First-principles data

## gas-phase reaction WI3 → WI2 + I
r2SCAN+rVV10//PBE0-D3(BJ) results
remark: not checked against measurements
ΔH_r(T = 298 K): 298.4 kJ mol⁻¹

## the gas-phase ligand exchange AlF3 + Zn(C2H5)2 → Al(C2H5)F2 + Zn(C2H5)F
PW6B95-D3(BJ)//ωB97X-D3(BJ) results
remark: not checked against measurements
ΔH_r(T = 298 K): 46.8 kJ mol⁻¹

## gas-phase reaction SnCl3(NEt2) → SnHCl3 + EtN=CHMe
ωB97M-V//PBE0-D3(BJ) results
remark: not checked against measurements
298 K reaction enthalpy: 83.6 kJ mol⁻¹
G(products) − G(reactants) at 298 K and 1 bar: 30 kJ mol⁻¹
G(products) − G(reactants) at 500 K and 1 bar: -9 kJ mol⁻¹
G(products) − G(reactants) at 700 K and 1 bar: -48 kJ mol⁻¹

## the gas-phase reaction GeH3(NEtMe) → GeH4 + MeN=CHMe
ωB97M(2)//PBE0-D3(BJ) results
remark: not checked against measurements
298 K reaction enthalpy: 68.6 kJ mol⁻¹